Calculated properties

1. Mo native oxide, modeled as a-MoO3 with 4.1 OH/nm², reaction O-H* + HfCl4 → O-HfCl3* + HCl at a full inhibitor layer of 3-hexyne (bound by hexyne + H* → C6H11*; 2.7 per nm²), cell footprint 1.46 nm²: optB88-vdW//r2SCAN+rVV10 (remark: not checked against measurements; one patch of a glass that a learned potential made) reaction energy from the separated reactants to the separated products 0.41 eV
2. aniline adsorbed on Si(100)-(2×1), with one H on each dimer atom, molecularly adsorbed at 0.85 per nm²: rev-vdW-DF2//r2SCAN+rVV10 (remark: not checked against measurements) adsorption energy (negative if bound) -0.37 eV
3. periodic bulk crystal of ZrF4 (C2/c), etch reaction ZrF4(s) + 2 H(Me2amd)(g) → ZrF2(Me2amd)2(g) + 2 HF(g) (Me2amd = N,N'-dimethylacetamidinate): rev-vdW-DF2//r2SCAN+rVV10 (remark: only r2SCAN+rVV10 has a lab check's verdict) overall reaction energy, normalized per atom removed 2.77 eV
4. reaction Ta(N(CH3)2)N* → Ta(N(CH3)2)* + N* on N-terminated ε-TaN(10-11): rev-vdW-DF2 (remark: the saddle has no imaginary mode on a rigid slab) length of the breaking Ta-N bond in the transition state 3.51 Å, Bader charge on the adsorbate in the transition state (net) -0.60 e, ZPE(TS) − ZPE(reactant state) -0.04 eV
5. a-InGaZnO (In:Ga:Zn = 4:2:3), O atom (bonded to 2 In, 1 Ga and 1 Zn; 2.28 Å from the defect) at an O vacancy (charge 0; the missing O was bonded to 2 In and 2 Ga; nearest metals Ga at 1.5 Å, Ga at 1.9 Å, In at 2.4 Å, In at 2.5 Å and Zn at 3.5 Å): HSE06 on r2SCAN geometries (remark: such values missed their lab check; a learned potential made the glass; it may ionize in a larger cell) electric quadrupole coupling constant C_Q of the O-17 nucleus 2.12 MHz
6. clean (10-10)-oriented GaN surface, reaction Zn (adatom) + Ga (top layer) → Zn (top layer) + Ga (adatom) (an adatom's exchange into the top layer), cell cross-section 1.32 nm² parallel to the surface: transition-state theory on r2SCAN+rVV10 (remark: not checked against measurements) log10[k(700 °C)/s⁻¹] 6.8, log10[k(900 °C)/s⁻¹] 7.8, log10[k(1100 °C)/s⁻¹] 8.6
7. gaseous ZrCp(NMe2)3, name: (cyclopentadienyl)tris(dimethylamido)zirconium: ωB97M-V//ωB97X-D3(BJ) N 2p contribution to the hole orbital after ionisation without geometry relaxation 71 %, H 1s contribution to the hole orbital after ionisation without geometry relaxation 16 %, C 2p contribution to the hole orbital after ionisation without geometry relaxation 8 %, RMS radius of the orbital vacated by vertical ionization 2.1 Å
8. purple plague (AuAl2) (Fm-3m, #225), hydrogen trapped by the aluminum vacancy: PBEsol on rescaled r2SCAN geometries (remark: not checked against measurements) log₁₀ c_v for 50% H trapping at 100 °C (c_v in vacancies per host atom) -10.6, log₁₀ c_v for 50% H trapping at 400 °C (c_v in vacancies per host atom) -5.9, log₁₀ c_v for 50% H trapping at 800 °C (c_v in vacancies per host atom) -3.7
9. surface reaction CH3CH(CH3)NCHCHNC(CH)CH3_ads → CH3CH(CH3)NCCHNC(CH)CH3_ads + H_ads on CoAl(110), Al/Co termination: r2SCAN+rVV10//rev-vdW-DF2 (remark: not checked against measurements; the program warned about an electronic state; the slab's lower magnetic state isn't used) energy change of the surface reaction, each species adsorbed on its own -0.56 eV
10. hydroxyl-covered monoclinic ZrO2(-111) with 4.5 bridged OH groups per nm², band of the bend of OH bonded to two Zr (the 4th highest in wavenumber of 4 such; one mode per cell) at the reacting site after the step O-H* + MoO2Cl2 → O-MoO2Cl* + HCl, cell covering 1.3 square nanometres: PBEsol (remark: not checked against measurements; the product may have lower forms; rough, from few k-points) IR band intensity per simulation cell (sum over both field directions parallel to the surface) 63 km/mol
11. amorphous In-Ga oxide (In:Ga = 1:2), Ga atom (bonded to 5 O; 3.18 Å from the defect) at an O vacancy holding two H (charge 0; as two H on metals; the missing O was bonded to 1 In and 2 Ga; nearest metals Ga at 1.9 Å, In at 2.4 Å, In at 3.1 Å, Ga at 3.3 Å and Ga at 3.4 Å): HSE06 on r2SCAN geometries (remark: such values missed their lab check; a learned potential made the glass; includes a lasting rearrangement of the glass) NQCC C_Q for Ga-71 -19.6 MHz
12. a-InGaZnO (In:Ga:Zn = 1:3:6), In atom (neighbours O at 2.08, 2.10, 2.19, 2.23, 2.25 and 2.30 Å; nearest metal Ga at 3.02 Å; 5.0 Å from the defect) at an O vacancy (charge +1; the missing O was bonded to 1 Ga and 2 Zn; nearest metals Zn at 1.7 Å, Ga at 1.7 Å, Zn at 2.3 Å, Zn at 2.6 Å and Ga at 3.3 Å): r²SCAN (remark: not checked against measurements; a learned potential made the glass; this method's Ga and In couplings were 30 to 70% too small in two measured radicals; the isotropic part lacks core polarization; this form is never the stable one in HSE06) isotropic hyperfine interaction with the indium-115 nucleus 26.1 MHz, principal hyperfine parameter A_ii of ¹¹⁵In (smallest in magnitude) 24.8 MHz, ¹¹⁵In hyperfine coupling tensor principal component (intermediate in magnitude) 25.1 MHz, principal hyperfine parameter A_ii of ¹¹⁵In (largest in magnitude) 28.4 MHz